formula, symmetry, functional, magnetisation [T], spin polarisation at Fermi level [%]
PbV4Se8, C2/m, r2SCAN meta-GGA, 0.22, 97